Crystal; Symmetry; Method; Volume [Å³ per atom]
Zn3PtSn8; Pm-3m, #221; DFT (PBEsol); 24
TiV2C2; R-3m, #166; PET-MAD-S 1.6 (machine-learned potential); 11
Pb2CdSn2S5; R-3m, #166; DFT (PBEsol); 24
Nb3Ti2Mo; Amm2, #38; DFT (r2SCAN); 17